| Compound | Space group | Theory | Remark | Mean distance from the Fe site to its 6 nearest neighbours [Å] |
|---|---|---|---|---|
| Ca2FeO3 | Immm | DFT-HSE06 | not the ground state | 2.255 |